Calculated properties

Compound & Symmetry & Theory & Result \\
\hline
GaMgLa & P-62m, No. 189 & r²SCAN & nearest neighbours (Mg–Ga) 2.94 Å; nearest neighbours (La–Ga) 3.21 Å \\
NiSmO3 & Pnma, No. 62 & r2SCAN+U & nearest neighbours (Ni–O) 1.94 Å; nearest neighbours (Sm–O) 2.32 Å \\
CuGdBaTeSe2 & Cmcm, No. 63 & r2SCAN+rVV10 & nearest neighbours (Cu–Se) 2.47 Å; nearest neighbours (Cu–Te) 2.64 Å; nearest neighbours (Gd–Se) 2.91 Å; nearest neighbours (Ba–Se) 3.29 Å \\
Co6Mn5Cr & Immm, No. 71 & r²SCAN & nearest neighbours (Cr–Co) 2.44 Å; nearest neighbours (Mn–Co) 2.47 Å \\
Lu3SCl7 & P3m1 & r2SCAN+rVV10 & nearest neighbours (Lu–S) 2.56 Å; nearest neighbours (Lu–Cl) 2.59 Å \\
Al4GaRh & I41/amd, No. 141 & r²SCAN & nearest neighbours (Rh–Al) 2.51 Å; nearest neighbours (Ga–Al) 2.63 Å \\
Sc4PS2 & Cmcm, No. 63 & r²SCAN & nearest neighbours (Sc–S) 2.48 Å; nearest neighbours (Sc–P) 2.61 Å \\
C10H10S8 & P-1, No. 2 & r2SCAN+rVV10 & nearest neighbours (C–H) 1.09 Å; nearest neighbours (C–C) 1.35 Å; nearest neighbours (C–S) 1.74 Å \\
AlCs10O5 & Pnnm, No. 58 & r2SCAN+rVV10 & nearest neighbours (Al–O) 1.79 Å; nearest neighbours (Cs–O) 2.65 Å \\
PdTi3C & I4/mcm, No. 140 & r²SCAN & nearest neighbours (Ti–C) 2.10 Å; nearest neighbours (Ti–Pd) 2.64 Å \\
C10H14B2Cl4MnN2O4 & P-1, No. 2 & r2SCAN+rVV10 & nearest neighbours (H–O) 0.98 Å; nearest neighbours (N–H) 1.03 Å; nearest neighbours (H–C) 1.08 Å; nearest neighbours (B–O) 1.35 Å; nearest neighbours (C–C) 1.38 Å; nearest neighbours (H–Cl) 2.07 Å \\
CaInTaO5 & C2/c & r²SCAN & nearest neighbours (Ta–O) 1.97 Å; nearest neighbours (In–O) 2.04 Å; nearest neighbours (Ca–O) 2.29 Å \\
Ni3Zr2Sc & P4/mmm, No. 123 & r²SCAN & nearest neighbours (Zr–Ni) 2.72 Å; nearest neighbours (Sc–Ni) 2.79 Å \\
La3Ga3Al8 & Immm & r²SCAN & nearest neighbours (Ga–Al) 2.61 Å; nearest neighbours (Al–Al) 2.66 Å; nearest neighbours (La–Ga) 3.21 Å; nearest neighbours (La–Al) 3.28 Å \\
C10H12F6FeN4O6S2 & P-1, No. 2 & r2SCAN+rVV10 & nearest neighbours (C–H) 1.09 Å; nearest neighbours (C–N) 1.15 Å; nearest neighbours (C–F) 1.33 Å; nearest neighbours (O–S) 1.44 Å; nearest neighbours (Fe–O) 2.08 Å \\
Ti4MnTe8 & C2/m, No. 12 & r2SCAN+rVV10 & nearest neighbours (Ti–Te) 2.73 Å; nearest neighbours (Mn–Te) 2.80 Å \\
C18H16Ge & C2/c & r2SCAN+rVV10 & nearest neighbours (C–H) 1.08 Å; nearest neighbours (C–C) 1.22 Å; nearest neighbours (Ge–C) 1.90 Å \\
RhSrBN & P4/nmm, No. 129 & r²SCAN & nearest neighbours (B–N) 1.38 Å; nearest neighbours (Rh–B) 2.28 Å; nearest neighbours (Sr–N) 2.63 Å \\
Bi2CdBa2 & Cmc21, No. 36 & r2SCAN+rVV10 & nearest neighbours (Cd–Bi) 2.99 Å; nearest neighbours (Ba–Bi) 3.43 Å \\
Pd3MnSb & P4/mmm, No. 123 & r²SCAN & nearest neighbours (Mn–Pd) 2.75 Å; nearest neighbours (Pd–Sb) 2.76 Å; nearest neighbours (Pd–Pd) 2.79 Å \\
ZnAu14Pt & Amm2, No. 38 & r²SCAN & nearest neighbours (Au–Zn) 2.84 Å; nearest neighbours (Au–Au) 2.85 Å; nearest neighbours (Pt–Au) 2.85 Å \\
Sc8Se3S4 & C2/m & r²SCAN & nearest neighbours (Sc–S) 2.50 Å; nearest neighbours (Sc–Se) 2.64 Å \\
filled skutterudite Ru4BaP12 & - & r²SCAN & nearest neighbours (P–P) 2.26 Å; nearest neighbours (Ru–P) 2.38 Å; nearest neighbours (Ba–P) 3.16 Å \\
Mg2CuBaS4 & Cmcm, No. 63 & r²SCAN & nearest neighbours (Cu–S) 2.25 Å; nearest neighbours (Mg–S) 2.60 Å; nearest neighbours (Ba–S) 3.10 Å \\